Computed values

compound	space group	system	method	remark	ΔE_f [eV atom⁻¹]	expt.
NbWTeS3	-	free-standing 2D crystal	PET-OMAD-S (machine-learned potential)	-	-0.8	-
rock-salt hafnium carbide	#225	-	DFT-LDA	doubtful: it includes the strain energy of another functional's geometry	-1.0	formation enthalpy = -225.9 kJ/mol (cubic, 298 K)
cubic Ni3Ir	#221	-	SevenNet-l3i5 (machine-learned potential)	-	0.1	-
NbS2	P63/mmc	sheet, 1 layer	PBE+D3(BJ)	-	-1.1	-
monoclinic SnGeSiN4	#11	-	r2SCAN+D3(BJ)	doubtful: it includes the strain energy of another functional's geometry	-0.4	-
chalcopyrite zinc tin antimonide	-	-	DFT-LDA	-	0.0	-
trigonal SnSTe	#156	-	r2SCAN+rVV10	doubtful: it includes the strain energy of another functional's geometry	-0.3	-
monoclinic GeSnSi4N8	#6	-	MACE-MPA-0 (machine-learned potential)	-	-0.7	-
MgGeO2	P21/m	-	PW91	doubtful: it includes the strain energy of another functional's geometry	-1.8	-
monoclinic MoSTe	#8	-	DFT-LDA	doubtful: it includes the strain energy of another functional's geometry	-0.7	-
orthorhombic ordered TaW0.5Mo1.5	#38	-	DFT (PBEsol)	doubtful: it includes the strain energy of another functional's geometry	-0.1	-
orthorhombic WZrTe4	#31	-	PBE+D3(BJ)	-	-0.4	-